Simulation summary

Within DFT-PBEsol, the band of the symmetric N-H stretch of weakly hydrogen-bonded NH2 bonded to N (mixed with the N-H stretch of NH bonded to Mo and N; one mode per cell) at the reacting site after the step O-MoCl4* + N2H4 → O-MoCl3(NHNH2)* + HCl (earlier: MoCl5 binds at O-H and loses Cl as HCl) on α-cristobalite SiO<sub>2</sub>(101) surface with 4.9 single silanol groups per nm² (lateral cell size 1.6 nm²) (remark: not checked against measurements; the product may have lower forms) is found to have an absolute IR intensity A per cell (E-field perpendicular to the surface) of 34 km/mol.
The band of the antisymmetric deformation of CH3 bonded to Si (2 modes per cell) at the reacting site before the step SiH2CH3* → SiH* + CH4(g) (at two bonded surface atoms (Si-SiH2CH3 and Si-H)) on Si(110) slab with H atoms on the remaining surface sites (lateral cell size 1.3 nm²) was studied in DFT-PBEsol (remark: not checked against measurements), where its absolute IR intensity A per cell (E-field perpendicular to the surface) equals 1.1 km/mol.
The band of the torsion of CH3 bonded to C (one mode per cell) at the reacting site after the step Ru(dmbd)(CO)3 → Ru(dmbd)(CO)2* + CO* (dmbd = 2,3-dimethylbutadiene) on Mo(110) (clean) (lateral cell size 1.1 nm²) was studied in DFT-PBEsol (remark: not checked against measurements; the product may have lower forms), where its absolute IR intensity A per cell (E-field perpendicular to the surface) equals 0.0 km/mol.
Within DFT-PBEsol, the band of the twist of CH2 bonded to C and Si (mixed with the rock of CH3 bonded to C; one mode per cell) at the reacting site after the step N-H* + Si(nPr)(OMe)3 → N-Si(nPr)(OMe)2* + MeOH on β-phase Si<sub>3</sub>N<sub>4</sub> (0001) surface with areal densities of 6.0 NH<sub>2</sub>/nm² and 6.0 NH/nm² (lateral cell size 1.5 nm²) (remark: not checked against measurements; the product may have lower forms) is found to have an absolute IR intensity A per cell (E-field perpendicular to the surface) of 32 km/mol.
Within r2SCAN+rVV10, the band of the twist of SiH2 bonded to two O (mixed with the bend of OH bonded to two Zn; one mode per cell) at the reacting site after the step O-H* + O-SiH3* → (O)2SiH2* + H2 (earlier: SiH3(NiPr2) binds at O-H and loses NiPr2 as HNiPr2) on amorphous InGaZnO4 with 6.9 OH per nm² (1.2 nm² cell) (remark: not checked against measurements; one small patch, and a learned potential made the glass; the product may have lower forms) is found to have an absolute IR intensity A per cell (E-field perpendicular to the surface) of 1.3 km/mol.
The band of the bend of OH bonded to two Hf (the 3rd highest in wavenumber of 3 such; 2 modes per cell) at the reacting site after the step N-H* + MoO2Cl2 → N-MoO2Cl* + HCl on monoclinic HfO<sub>2</sub>(001) surface after amination, with 3.8 bridging NH<sub>2</sub> per nm² and 3.8 bridging OH per nm² (lateral cell size 1.1 nm²) was studied in DFT-PBEsol (remark: not checked against measurements; the product may have lower forms; rough, from few k-points), where its sum of the two in-plane components of the infrared intensity per cell equals 280 km/mol.